Calculated properties

Al₂SrSi₂ (P3̄m1) was studied in PBE+D3(BJ), where its D(E) averaged from about 0.2 eV below to about 0.2 eV above E_F equals 0.107 states/eV per atom. PbNbCSn (P3m1) was studied in DFT (PBE), where its D(E) averaged from about 0.2 eV below to about 0.2 eV above E_F equals 0.639 states/eV per atom. Al₂Ti (I4/mmm) was studied in r2SCAN meta-GGA, where its D(E) averaged from about 0.2 eV below to about 0.2 eV above E_F equals 0.476 states/eV per atom and its ⟨v_F⟩ equals 4.823 10⁵ m/s. AlCuPt (P3m1) was studied in DFT (PBEsol), where its D(E) averaged from about 0.2 eV below to about 0.2 eV above E_F equals 0.446 states/eV per atom, its G_VRH equals 58.79 GPa, its Hill-averaged Young's modulus equals 158.0 GPa, its C11 equals 235.0 GPa, its C12 equals 126.3 GPa and its C13 equals 124.6 GPa. Within DFT (PBEsol), RhRu₇ (Amm2) (+2.4% shear strain between [001] and [100]) is found to have a D(E) averaged from about 0.2 eV below to about 0.2 eV above E_F of 0.828 states/eV per atom, an energy difference ΔE with respect to the unstrained lattice of 4.677 meV per atom and a shearing stress of 4.742 GPa. Within revPBE, delta-WN (-1% biaxial strain in the (11-20) plane) is found to have a D(E) averaged from about 0.2 eV below to about 0.2 eV above E_F of 0.515 states/eV per atom, a ⟨v_F⟩ of 6.970 10⁵ m/s, an energy difference ΔE with respect to the unstrained lattice of 4.808 meV per atom and a mean biaxial stress (tension positive) of -7.638 GPa. PbBi (R3̄m) was studied in LDA (VWN) (remark: doubtful), where its D(E) averaged from about 0.2 eV below to about 0.2 eV above E_F equals 0.686 states/eV per atom. Within MS2, VReS₄ (P6̄m2) is found to have a D(E) averaged from about 0.2 eV below to about 0.2 eV above E_F of 0.877 states/eV per atom.